First-principles data

[derived from the RPA on the spins' coupling (on r2SCAN+U's orbitals)] KMo₂(P₂O₇)₂ [No. 2] (remark: too small to rank the orders): RPA stabilisation of the most favourable antiparallel state with respect to the ferromagnet = 1.8 meV per magnetic atom
[derived from the RPA on the spins' coupling (on r2SCAN+U's orbitals)] CrReOF5·4H2O [P21] (remark: too small to rank the orders): RPA stabilisation of the most favourable antiparallel state with respect to the ferromagnet = 0.2 meV per magnetic atom
[derived from the RPA on the spins' coupling (on r2SCAN+U's orbitals)] Mg₂MnF₆ [No. 136] (remark: too small to rank the orders): RPA stabilisation of the most favourable antiparallel state with respect to the ferromagnet = 0.0 meV per magnetic atom
[derived from the RPA on the spins' coupling (on r2SCAN+U's orbitals)] PbCrO(BO₃) [No. 62] (remark: too small to rank the orders): RPA stabilisation of the most favourable antiparallel state with respect to the ferromagnet = 2 meV per magnetic atom
[derived from the RPA on the spins' coupling (on r2SCAN+U's orbitals)] Cs₂V₅O₁₃ [No. 107] (remark: too small to rank the orders): RPA stabilisation of the most favourable antiparallel state with respect to the ferromagnet = 3.8 meV per magnetic atom
[derived from the RPA on the spins' coupling (on r2SCAN+U's orbitals)] K₃Fe₂Se₄ [No. 62]: RPA stabilisation of the most favourable antiparallel state with respect to the ferromagnet = 110 meV per magnetic atom
[derived from the RPA on the spins' coupling (on r2SCAN+U's orbitals)] La₂Co₂O₃Se₂ [No. 139]: RPA stabilisation of the most favourable antiparallel state with respect to the ferromagnet = 22 meV per magnetic atom
[derived from the RPA on the spins' coupling (on r2SCAN+U's orbitals)] orthoferrite TmFeO₃: RPA stabilisation of the most favourable antiparallel state with respect to the ferromagnet = 175 meV per magnetic atom
[derived from the RPA on the spins' coupling (on r2SCAN+U's orbitals)] HfVO₄ [No. 13] (remark: too small to rank the orders): RPA stabilisation of the most favourable antiparallel state with respect to the ferromagnet = 0.6 meV per magnetic atom
[derived from the RPA on the spins' coupling (on r2SCAN+U's orbitals)] V4O7 [P-1] (remark: too small to rank the orders): RPA stabilisation of the most favourable antiparallel state with respect to the ferromagnet = -3 meV per magnetic atom
[derived from the RPA on the spins' coupling (on r2SCAN+U's orbitals)] Na₃MoO₄ [No. 31] (remark: too small to rank the orders): RPA stabilisation of the most favourable antiparallel state with respect to the ferromagnet = 0.6 meV per magnetic atom
[derived from the RPA on the spins' coupling (on r2SCAN+U's orbitals)] tetragonal PbVO₃: RPA stabilisation of the most favourable antiparallel state with respect to the ferromagnet = 17 meV per magnetic atom